* BiCaLi [P63mc, #186]: PBEsol elastic constant C13 18.01 GPa, elastic constant C33 34.58 GPa, elastic constant C44 6.08 GPa, Poisson's ratio (Hill average) 0.330, longitudinal speed of sound in a polycrystal 2.947 km/s, transverse speed of sound in a polycrystal 1.484 km/s
* Hf3Pd [P4/mmm, #123]: PBEsol elastic constant C13 119.6 GPa, elastic constant C33 147.5 GPa, elastic constant C44 85.60 GPa, Drude plasma energy (mean over directions) 4.087 eV, Drude plasma energy (in the basal plane) 4.200 eV, Drude plasma energy (along c) 3.851 eV